formula & space group & method & remark & result \\
\hline
rhombohedral In$_{3}$Ga$_{4}$As$_{7}$ & R3m & PET-OMAD-S (machine-learned potential) & - & C$_{44}$ 25.61 GPa \\
tetragonal Mg$_{2}$FeRhNi$_{4}$C$_{2}$ & I4/mmm & PET-OMat-S (machine-learned potential) & - & C$_{44}$ 74.51 GPa \\
trigonal GaInAsBi & P3m1 & PBE+D3 & doubtful & C$_{44}$ 17.00 GPa; Poisson's ratio from the Hill-averaged bulk and shear moduli 0.290; polycrystalline longitudinal sound velocity 3.476 km/s; S-wave velocity of the polycrystalline material 1.890 km/s; Debye temperature from elastic constants 199.4 K \\
tetragonal Ru$_{6}$GeSi & P4/mmm & PET-OMat-S (machine-learned potential) & - & C$_{44}$ 26.99 GPa \\
WSn2 & P6222 & GGA-PBEsol & - & C$_{44}$ 66.00 GPa; Poisson's ratio from the Hill-averaged bulk and shear moduli 0.282; polycrystalline longitudinal sound velocity 4.506 km/s; S-wave velocity of the polycrystalline material 2.484 km/s; Debye temperature from elastic constants 307.9 K \\
rhombohedral ScIn$_{2}$AlO$_{6}$ & R3 & SevenNet-l3i5 (machine-learned potential) & - & C$_{44}$ 70.83 GPa; Poisson's ratio from the Hill-averaged bulk and shear moduli 0.315; polycrystalline longitudinal sound velocity 6.864 km/s; S-wave velocity of the polycrystalline material 3.570 km/s; Debye temperature from elastic constants 524.2 K \\
tetragonal Ti$_{3}$C$_{2}$F & P$\bar{4}$m2 & PET-OMat-S (machine-learned potential) & - & C$_{44}$ 27.17 GPa \\
trigonal CuCdZnO$_{3}$ & P3m1 & SevenNet-l3i5 (machine-learned potential) & - & C$_{44}$ 12.19 GPa \\
trigonal Nb$_{2}$N$_{3}$ & P$\bar{3}$m1 & PET-OMat-S (machine-learned potential) & - & C$_{44}$ 146.8 GPa; Poisson's ratio from the Hill-averaged bulk and shear moduli 0.263; polycrystalline longitudinal sound velocity 8.556 km/s; S-wave velocity of the polycrystalline material 4.852 km/s; Debye temperature from elastic constants 729.4 K \\
trigonal In$_{3}$Ga$_{3}$Al$_{2}$Sb$_{8}$ & P3m1 & PET-OMat-S (machine-learned potential) & - & C$_{44}$ 18.77 GPa \\
trigonal ZrMoN$_{2}$ & P$\bar{3}$m1 & PET-OMAD-S (machine-learned potential) & - & C$_{44}$ 218.1 GPa; Poisson's ratio from the Hill-averaged bulk and shear moduli 0.232; polycrystalline longitudinal sound velocity 7.989 km/s; S-wave velocity of the polycrystalline material 4.718 km/s; Debye temperature from elastic constants 703.3 K \\
tetragonal Ti$_{2}$MnFe & P4/mmm & MACE-MPA-0 (machine-learned potential) & - & C$_{44}$ 66.31 GPa; Poisson's ratio from the Hill-averaged bulk and shear moduli 0.297; polycrystalline longitudinal sound velocity 6.622 km/s; S-wave velocity of the polycrystalline material 3.559 km/s; Debye temperature from elastic constants 503.0 K \\